DFT-HSE06 predicts that La2TiN3 (C2/c) has a theoretical band gap of 0.00 eV.
DFT-r2SCAN gives SrCaAuZn (Amm2) a states at the Fermi level of 0.61 per eV per atom.
DFT-r2SCAN gives TlNpO4 (C2/c) an electrons per atom (filled shells, Np 5f) of 3.6, a band centre from the valence band top (filled shells, Np 5f) of -1.90 eV, an electrons per atom (filled shells, O 2p) of 4.4 and a band centre from the valence band top (filled shells, O 2p) of -2.28 eV.
DFT-r2SCAN predicts that TiNi2Pd (P4/mmm) has a field gradient's asymmetry (Pd) of 0.00, a quadrupole coupling size (Pd) of 113 MHz and a highest NQR line (Pd) of 33.8 MHz.